First-principles data

DFT-PBEsol gives the (1 0 0) facet of Au<sub>5</sub>Ag<sub>4</sub> (I4/mmm) (13.0 Å film) a surface energy of 1.27 J/m2. DFT-PBEsol gives the (0 1 0) facet of Sr<sub>3</sub>Cu<sub>2</sub>Ge<sub>3</sub> (Cmcm) (11.4 Å film) a surface energy of 0.76 J/m2. DFT (LDA) gives the (101) surface of Hf4NiAl (P4/mcc) (8.1 Å film) (remark: doubtful: it includes the strain energy of another functional's geometry) a surface energy of 2.21 J/m2. DFT-PBEsol predicts that the (10-10) facet of YCuPb (P6<sub>3</sub>mc) (7.9 Å film) has a surface energy of 1.45 J/m2. WC gives the (100) surface of Pb4S3Se (Pmmn) (8.4 Å film) (remark: doubtful: it includes the strain energy of another functional's geometry) a surface energy of 0.44 J/m2. DFT-r2SCAN gives the (1 0 0) facet of MgRh<sub>2</sub>Zn<sub>2</sub> (P4/mbm) (6.9 Å film) a surface energy of 1.68 J/m2. DFT-PBEsol gives the (0 0 1) facet of GdLuO<sub>3</sub> (Pnma) (8.4 Å film) a surface energy of 1.31 J/m2. HISS predicts that the (1 0 0) facet of LiCl<sub>2</sub> (P-1) (7.0 Å film) (remark: doubtful: it includes the strain energy of another functional's geometry) has a surface energy of 0.09 J/m2. vdW-DF-cx gives the (0 1 0) facet of ordered Cd<sub>0.5</sub>Zn<sub>0.5</sub>S<sub>0.5</sub>Se<sub>0.5</sub> (Pm) (6.0 Å film) (remark: doubtful: it includes the strain energy of another functional's geometry) a surface energy of 0.53 J/m2. DFT-PBEsol gives the (1 1 0) facet of AgZn<sub>2</sub>Ga (P4/mmm) (9.6 Å film) a surface energy of 0.54 J/m2. vdW-DF3-opt2 gives the (11-20) facet of Cs<sub>4</sub>HgP<sub>2</sub> (R-3m) (12.2 Å film) (remark: doubtful: it includes the strain energy of another functional's geometry) a surface energy of 0.27 J/m2. HISS predicts that the (1 0 0) facet of K<sub>2</sub>PdTe<sub>2</sub> (Immm) (12.0 Å film) (remark: doubtful: it includes the strain energy of another functional's geometry) has a surface energy of 0.60 J/m2. DFT-HSE06 gives the (1 0 0) facet of MgGaAs (C2) (11.1 Å film) (remark: doubtful: it includes the strain energy of another functional's geometry) a surface energy of 0.50 J/m2. PET-OMat-S (machine-learned potential) gives the (001) surface of YbNiGa (Pnma) (11.0 Å film) a surface energy of 1.40 J/m2. DFT-HSE06 gives the (110) surface of Ti4AlSb (C2/m) (13.6 Å film) (remark: doubtful: it includes the strain energy of another functional's geometry) a surface energy of 2.11 J/m2. DFT-r2SCAN gives the (1 1 0) facet of YTaN<sub>2</sub>O (Pmc2<sub>1</sub>) (9.4 Å film) a surface energy of 1.50 J/m2.